Simulation summary

Crystal & Symmetry & Method & Result \\
\hline
tetragonal Zr3Ge & I-4 & DFT (r2SCAN) & Zr-4d N(EF) per eV per Zr atom 1.17; Ge-4s N(EF) per eV per Ge atom 0.032; Ge-4p N(EF) per eV per Ge atom 0.22 \\
tetragonal ZrAu2 & I4/mmm & DFT (r2SCAN) & Zr-4d N(EF) per eV per Zr atom 0.73; Au-5d N(EF) per eV per Au atom 0.059 \\
tetragonal SrFe2AsP & I4mm & DFT (r2SCAN) & Sr-4d N(EF) per eV per Sr atom 0.076; Fe-3d N(EF) per eV per Fe atom 0.14; As-4s N(EF) per eV per As atom 0.006; As-4p N(EF) per eV per As atom 0.042; P-3p N(EF) per eV per P atom 0.042 \\
monoclinic MoCr2Pt8 & C2/m & DFT (r2SCAN) & Mo-4d N(EF) per eV per Mo atom 1.19; Cr-3d N(EF) per eV per Cr atom 0.95; Pt-5d N(EF) per eV per Pt atom 0.66 \\
cubic Y4N3 & Pm-3m & DFT (r2SCAN) & Y-4d N(EF) per eV per Y atom 0.57; N-2p N(EF) per eV per N atom 0.049 \\
rhombohedral Sc4PtAgAu2 & R-3m & DFT (r2SCAN) & Sc-3d N(EF) per eV per Sc atom 0.76; Pt-5d N(EF) per eV per Pt atom 0.17; Ag-4d N(EF) per eV per Ag atom 0.066; Au-5d N(EF) per eV per Au atom 0.096 \\
hexagonal Nb4InGeC2 & P-6m2 & DFT (r2SCAN) & Nb-4d N(EF) per eV per Nb atom 0.62; In-5s N(EF) per eV per In atom 0.031; In-5p N(EF) per eV per In atom 0.16; Ge-4s N(EF) per eV per Ge atom 0.029; Ge-4p N(EF) per eV per Ge atom 0.32; C-2p N(EF) per eV per C atom 0.089 \\
orthorhombic SrMnHf2N4 & Cmcm & DFT (r2SCAN) & Sr-4d N(EF) per eV per Sr atom 0.042; Mn-3d N(EF) per eV per Mn atom 0.26; Hf-5d N(EF) per eV per Hf atom 0.060; N-2p N(EF) per eV per N atom 0.055 \\
tetragonal Mn2Fe5SiB2 & P4/mbm & DFT (r2SCAN) & Mn-3d N(EF) per eV per Mn atom 0.15; Fe-3d N(EF) per eV per Fe atom 0.53; Si-3p N(EF) per eV per Si atom 0.060; B-2p N(EF) per eV per B atom 0.043 \\
monoclinic Rb4HgBr7 & C2/m & r2SCAN+rVV10 & Hg-5d N(EF) per eV per Hg atom 0.00; Br-4p N(EF) per eV per Br atom 0.078 \\
tetragonal Ni5ZnGa4 & P4/mmm & DFT (r2SCAN) & Ni-3d N(EF) per eV per Ni atom 0.54; Zn-3d N(EF) per eV per Zn atom 0.011; Ga-4s N(EF) per eV per Ga atom 0.048; Ga-4p N(EF) per eV per Ga atom 0.24 \\
hexagonal NbTe2 & P63/mmc & r2SCAN+rVV10 & Nb-4d N(EF) per eV per Nb atom 1.32; Te-5s N(EF) per eV per Te atom 0.016; Te-5p N(EF) per eV per Te atom 0.26 \\
BaCa2Ga2 & I4/mmm & DFT (r2SCAN) & Ba-5d N(EF) per eV per Ba atom 1.15; Ca-3d N(EF) per eV per Ca atom 0.49; Ga-4s N(EF) per eV per Ga atom 0.027; Ga-4p N(EF) per eV per Ga atom 0.84 \\
hexagonal TaPt3 & P63/mmc & DFT (r2SCAN) & Ta-5d N(EF) per eV per Ta atom 0.76; Pt-5d N(EF) per eV per Pt atom 0.24 \\
Au8Sn3 & C2/m & DFT (r2SCAN) & Au-5d N(EF) per eV per Au atom 0.078; Sn-5s N(EF) per eV per Sn atom 0.072; Sn-5p N(EF) per eV per Sn atom 0.39 \\
CaScPt2 & P4/mmm & DFT (r2SCAN) & Ca-3d N(EF) per eV per Ca atom 0.31; Sc-3d N(EF) per eV per Sc atom 0.53; Pt-5d N(EF) per eV per Pt atom 0.16 \\